| Crystal | Symmetry | Functional | E_form [eV per atom] |
|---|---|---|---|
| Hg3ZnTe4 | I-42m | r²SCAN+rVV10 | -0.25 |
| C16H14O2S | P-1 | r²SCAN+rVV10 | -0.09 |
| CaCo2P2O8 | C2/c | r²SCAN+U | -2.44 |
| VPb2O2F5 | P-1 | r²SCAN | -2.63 |
| AlRhY | P-62m | r²SCAN | -0.92 |
| PdCeH4 | Cmcm | r²SCAN | -0.53 |
| TiCs2Te2S | C2/m | r²SCAN+rVV10 | -1.30 |
| AgNaCs2F6 | Fm-3m | r²SCAN | -2.37 |